Compound & System & Functional & Remark & Result \\
\hline
gaseous GeH2(thf) & name: dihydrido(tetrahydrofuran)germanium & ωB97X-D3(BJ) & - & shortest distance from the central germanium atom to a ligand hydrogen atom 1.592 Å; longest center-to-ligand Ge–H distance 1.602 Å; Ge–O interatomic distance 2.139 Å; H–Ge–H angle 93 °; hydrogen–germanium–oxygen angle 87 ° \\
gaseous GeH3(OtBu)⁻ & doublet, anion of: (tert-butoxy)germane & ωB97X-D3(BJ) & the ion is at best metastable & shortest distance from the central germanium atom to a ligand hydrogen atom 1.565 Å; longest center-to-ligand Ge–H distance 1.680 Å; Ge–O interatomic distance 2.035 Å; min ∠H-Ge-H 97 °; largest H–Ge–H bond angle 105 °; smallest angle between Ge–H and Ge–O bonds at the same Ge atom 89 ° \\
gaseous GeH3(NEt2) & - & PBE0-D3(BJ) & - & shortest Ge–H bond distance between the central atom and a ligand 1.527 Å; longest Ge–H coordination distance at the Ge center 1.540 Å; Ge-N bond length (central atom to ligand) 1.840 Å; IAO atomic charge at the Ge center 0.60 e; q_Bader(Ge), central atom 1.59 e \\